First-principles data

Calculations on the first intermediate in the aqueous cleavage of the Ge-N bond of Ge(OH)3-NHGe(OH)3 (a cluster model of the oxidised surface of a nitride of Ge) by HF2⁻ (3 further explicit waters, etchant at 1 mol/L, associative path; at this point: adduct) with ωB97M-V/SMD//B3LYP-D4 yield a Ge-N Wiberg bond order (bond to the leaving group) of 0.79, an intrinsic atomic orbital charge on the central Ge of 1.72 e, an intrinsic atomic orbital charge on the leaving N of -1.09 e and a Ge-F Wiberg bond order (new bond) of 0.42.
With r²SCAN-D4//ωB97X-D3(BJ), we obtain for the gas-phase dissociative electron attachment e⁻ + Mo(iPr)F5 → Mo(iPr)F4 + F⁻ (remark: not checked against measurements) a thermochemical threshold energy at 0 K of 0.49 eV.
With r²SCAN, we obtain for W at the Σ9 symmetric tilt grain boundary with [1$\bar{1}$0] tilt axis and (221) habit plane in fcc Rh (solute replacing Rh at 0.6 Å from the GB plane, coverage of 1 atom per 0.87 nm²) (remark: this method missed its lab check) a segregation energy from a substitutional site in bulk Rh (negative if bound) of 0.14 eV.
Calculations on the aqueous cleavage of the Ga-O bond of Ga(OH)2(H2O)-OIn(OH)2(H2O) (a cluster model of an oxide of In, Ga, Zn or Sn, such as IGZO or ITO) by HCl (3 further explicit waters, etchant at 1 mol/L, its parts already together, a path on which the metal first binds the new group) with ωB97M-V/SMD//B3LYP-D4 (remark: this method missed its lab check; includes the metal's uptake of water; the metal may hold too few waters; forms with a further bridge, which can be much lower, were left out) yield a Gibbs energy of the reactant complex relative to the separated reactants (25 °C) of -95.2 kJ/mol, a Gibbs energy of the intermediate relative to the separated reactants (with the bond whole and a new group other than water on the metal, 25 °C) of -80.1 kJ/mol and a Gibbs energy of the product complex relative to the separated reactants (25 °C) of -61.8 kJ/mol.
Calculations on a 6-atom Mo cluster on bare cubic TaN(100), distorted with PBEsol (remark: a soft, vacancy-free slab, unlike the real crystal; the same calculation in r2SCAN+rVV10 missed its lab check; reactions weren't searched for, so a lower one may exist) yield an energy of a form that breaks surface bonds, relative to the lowest intact form of -0.58 eV.
Calculations on the reaction HfCp2Me2 → Hf(C5H5)2Me* + Me* (HfCp2Me2 = bis(cyclopentadienyl)dimethylhafnium) at a full inhibitor layer of butanal (bound by butanal → C4H7O* + ½ H2; 4.0 per nm²) on pristine W(110) (lateral cell area: 1.48 nm²) with optB88-vdW//r²SCAN+rVV10 (remark: not checked against measurements; a product has no bond to the surface, and might desorb; other bonds change too; the inhibitors move aside, over an unknown barrier) yield a reaction energy (from the separated reactants to the adsorbed products) of -1.68 eV.
With ωB97M-V//r²SCAN+rVV10, we obtain for the reaction O-H* + Si(nPr)(OMe)3 → O-Si(nPr)(OMe)2* + MeOH (Si(nPr)(OMe)3 = trimethoxy(propyl)silane) on SiOCH, modeled as methylated amorphous SiO$_{2}$ with 2.8 Si-CH$_{3}$ and 1.4 OH per nm² (lateral cell area: 1.45 nm²) (remark: r2SCAN+rVV10 missed its lab check on barriers; one patch of a glass that a learned potential made; the saddle covers only part of the step; the slab may have a lower form) an activation barrier (from the adsorbed state) of 1.19 eV and a transition-state energy (relative to the separated reactants) of 0.14 eV.
With detailed balance with unit sticking on rev-vdW-DF2, we obtain for HCN(ads) on CoAl(110) with Al/Co termination (remark: this method missed its lab check on binding energies) a log10 of the desorption rate constant in s⁻¹ (200 °C) of -6.8, a log10 of the desorption rate constant in s⁻¹ (300 °C) of -2.6 and a log10 of the desorption rate constant in s⁻¹ (400 °C) of 0.3.